Calculated properties

* Fe3VZr2 (R-3m): r2SCAN+rVV10 (remark: doubtful) volume per atom 15.2 Å³ per atom